DFT results

According to PET-OMat-S (machine-learned potential), NaCaSeCl in R3m, No. 160 has an elastic constant C44 of 7.32 GPa, a ν_VRH of 0.301, an aggregate compressional wave velocity VP of 3.783 km s⁻¹, a transverse wave speed cT in a polycrystalline solid of 2.019 km s⁻¹ and a ΘD (elastic) of 226.0 K. At the SevenNet-0+D3(BJ) (machine-learned potential) level, GeGaSbSe in P3m1, No. 156 shows an elastic constant C44 of 11.37 GPa and a ν_VRH of 0.359. According to PET-OMAD-S+D3(BJ) (machine-learned potential), Al₇As₆Sb in R3m, No. 160 has an elastic constant C44 of 30.48 GPa, a ν_VRH of 0.289, an estimated Vickers hardness (empirical correlation) of 5.112 GPa, an aggregate compressional wave velocity VP of 5.396 km s⁻¹, a transverse wave speed cT in a polycrystalline solid of 2.939 km s⁻¹ and a ΘD (elastic) of 343.2 K. According to PET-OMAD-S (machine-learned potential), BaPtSe in P6₃/mmc, No. 194 has an elastic constant C44 of 28.81 GPa, a ν_VRH of 0.312, an aggregate compressional wave velocity VP of 3.450 km s⁻¹, a transverse wave speed cT in a polycrystalline solid of 1.804 km s⁻¹ and a ΘD (elastic) of 205.8 K. According to HSE12s, Ta₂TiIr in Fm3̄m, No. 225 has an elastic constant C44 of 58.17 GPa, a ν_VRH of 0.377, an aggregate compressional wave velocity VP of 4.604 km s⁻¹, a transverse wave speed cT in a polycrystalline solid of 2.045 km s⁻¹ and a ΘD (elastic) of 272.4 K. According to PET-MAD-S 1.6 (machine-learned potential), LaZrAs in P4/nmm has an elastic constant C44 of 33.86 GPa, a ν_VRH of 0.290, an aggregate compressional wave velocity VP of 3.886 km s⁻¹, a transverse wave speed cT in a polycrystalline solid of 2.113 km s⁻¹ and a ΘD (elastic) of 241.0 K. At the DFT-PBEsol level, Ga₄Bi₂AsSb in P3m1, No. 156 shows an elastic constant C44 of 21.25 GPa, a ν_VRH of 0.280, an aggregate compressional wave velocity VP of 3.547 km s⁻¹, a transverse wave speed cT in a polycrystalline solid of 1.960 km s⁻¹ and a ΘD (elastic) of 212.7 K. According to PET-OMat-S (machine-learned potential), Ti₄NiCu in P4/mmm, No. 123 has an elastic constant C44 of 82.22 GPa, a ν_VRH of 0.317, an aggregate compressional wave velocity VP of 5.861 km s⁻¹, a transverse wave speed cT in a polycrystalline solid of 3.033 km s⁻¹ and a ΘD (elastic) of 409.5 K. At the MACE-MPA-0 (machine-learned potential) level, W₅VN₆ in P6̄m2, No. 187 shows an elastic constant C44 of 167.5 GPa, a ν_VRH of 0.308, an aggregate compressional wave velocity VP of 6.867 km s⁻¹, a transverse wave speed cT in a polycrystalline solid of 3.615 km s⁻¹ and a ΘD (elastic) of 565.0 K. At the PET-OMAD-S (machine-learned potential) level, Zn₅In₂S₈ in I4̄m2, No. 119 shows an elastic constant C44 of 37.57 GPa, a ν_VRH of 0.294, an aggregate compressional wave velocity VP of 4.650 km s⁻¹, a transverse wave speed cT in a polycrystalline solid of 2.513 km s⁻¹ and a ΘD (elastic) of 302.0 K. At the DFT-PBEsol level, KNaAg2Se2 in P-3m1 shows an elastic constant C44 of 13.54 GPa, a ν_VRH of 0.296, an aggregate compressional wave velocity VP of 3.305 km s⁻¹, a transverse wave speed cT in a polycrystalline solid of 1.780 km s⁻¹ and a ΘD (elastic) of 205.0 K. According to SevenNet-0 (machine-learned potential), ordered Ta₁.₅Nb₁.₅Pt in R32, No. 155 has an elastic constant C44 of 49.15 GPa, a ν_VRH of 0.412, an aggregate compressional wave velocity VP of 4.191 km s⁻¹, a transverse wave speed cT in a polycrystalline solid of 1.618 km s⁻¹ and a ΘD (elastic) of 209.8 K. According to PET-OMat-S (machine-learned potential), ZrIn₂Al in I4/mmm, No. 139 has an elastic constant C44 of 57.08 GPa, a ν_VRH of 0.216, an aggregate compressional wave velocity VP of 4.847 km s⁻¹, a transverse wave speed cT in a polycrystalline solid of 2.916 km s⁻¹ and a ΘD (elastic) of 347.9 K. At the MACE-MPA-0 (machine-learned potential) level, Rb₂CdO₂ in I4/mmm, No. 139 shows an elastic constant C44 of 7.04 GPa, a ν_VRH of 0.291, an aggregate compressional wave velocity VP of 2.853 km s⁻¹, a transverse wave speed cT in a polycrystalline solid of 1.549 km s⁻¹ and a ΘD (elastic) of 173.1 K. At the EAM (force field) level, Ta₂Pd in P4/nmm, No. 129 shows an elastic constant C44 of 82.37 GPa, a ν_VRH of 0.360, an aggregate compressional wave velocity VP of 4.085 km s⁻¹, a transverse wave speed cT in a polycrystalline solid of 1.910 km s⁻¹ and a ΘD (elastic) of 246.9 K. At the MACE-MPA-0 (machine-learned potential) level, CaAuMnSi₂ in I4̄m2, No. 119 shows an elastic constant C44 of 49.83 GPa, a ν_VRH of 0.257, an aggregate compressional wave velocity VP of 4.670 km s⁻¹, a transverse wave speed cT in a polycrystalline solid of 2.671 km s⁻¹ and a ΘD (elastic) of 337.6 K.